Simulation summary

formula & space group & system & functional & remark & minimum H ion energy to give the threshold recoil (for any lasting damage) [eV] & minimum He ion energy to give the threshold recoil (for any lasting damage) [eV] & minimum B ion energy to give the threshold recoil (for any lasting damage) [eV] & minimum F ion energy to give the threshold recoil (for any lasting damage) [eV] & minimum Ar ion energy to give the threshold recoil (for any lasting damage) [eV] & minimum As ion energy to give the threshold recoil (for any lasting damage) [eV] \\
\hline
GaN & P63mc & primary Ga recoil, wurtzite, PKA bonded to 4 N, 192-atom supercell at 0 K, recoil along [0.78 0.11 -0.89 -1], 52° from the nearest bond direction, impact parameter 1.1 Å to the Ga atom 4.4 Å ahead & r²SCAN molecular dynamics & not checked against measurements; from the kinematics of one head-on collision with a free atom & 505 & 138 & 61.1 & 42.2 & 30.7 & 28.4 \\